| Formula | Case | Functional | Remark | r(Si_attacked–Cl_molecule) [angstrom] |
|---|---|---|---|---|
| a-Si:H with 10 at.% H (H12Si108 model) | reaction Si-H + HCl → Si-Cl + H2 of one molecule with one Si-H bond, at one 1.5 Å bond picked as typical, with the attacked Si bonded to H at 1.50, Si at 2.38, Si at 2.39 and Si at 2.41 Å, and the leaving H to 1 Si, in the product | r²SCAN+rVV10 | a learned potential made the glass | 2.13 |